cubic CrF$_6$K$_3$ [#225] by PBE+U => net magnetic moment 0.3 μB per atom